Calculated properties

r2SCAN+U predicts that CsCrV2O7 (cesium chromium vanadium oxide) [No. 13] has a bipolar energy splitting of 0.00 eV.